## H at an interstitial site in amorphous In-Zn oxide (In:Zn = 1:3 at. ratio), q = -1, d(H–Zn) = 1.69 Å, d(H–In) = 1.88 Å, d_min(H···O) = 2.46 Å
r²SCAN results
remark: a learned potential made the glass; this method's wavenumbers just missed their lab check
largest harmonic wavenumber of the hydrogen vibrations: 1561 cm⁻¹
q_Bader(H): -0.44 e

## a-In-Ga-Zn-O (In:Ga:Zn = 1:1:4) containing an H_i defect, charge state -1, H bonded to In (1.77 Å), closest O 2.45 Å away from H
r²SCAN results
remark: a learned potential made the glass; this method's wavenumbers just missed their lab check
largest harmonic wavenumber of the hydrogen vibrations: 1594 cm⁻¹
q_Bader(H): -0.41 e

## interstitial H in amorphous Ga-Zn oxide (Ga:Zn = 2:1), charge -1, with H bonded to Zn at 1.65 Å, Zn at 1.75 Å, and 2.64 Å from the nearest O
r²SCAN results
remark: a learned potential made the glass; this method's wavenumbers just missed their lab check
largest harmonic wavenumber of the hydrogen vibrations: 1620 cm⁻¹
q_Bader(H): -0.45 e

## H at an interstitial site in amorphous In-Ga oxide (In:Ga = 1:5 at. ratio), charge state -1, H bonded to Ga (1.53 Å), closest O 2.16 Å away from H
r²SCAN results
remark: a learned potential made the glass; this method's wavenumbers just missed their lab check
largest harmonic wavenumber of the hydrogen vibrations: 2091 cm⁻¹
q_Bader(H): -0.41 e